crystal; space group; case; functional; result; experiment
Cr3Si-type Mo₃Al; -; manganese-on-aluminum substitution (Mn_{Al}), Mn doping level: 25%; GGA-PBE; "lattice parameter a 4.965 Å; average bond length at the dopant site (12 nearest neighbors) 2.763 Å; volumetric strain based on volume per atom -0.237 %"; -
HfTiO₄; P2/c; -; GGA-PBE; "lattice parameter a 5.510 Å; lattice parameter b 5.523 Å; lattice constant c 5.809 Å; ρ 6.181 g/cm^3; nearest-neighbor distance averaged over all atoms 1.962 Å; β angle of the conventional unit cell 118.0 deg"; HfTiO4 (Pbcn): density = 7.21 g/cm³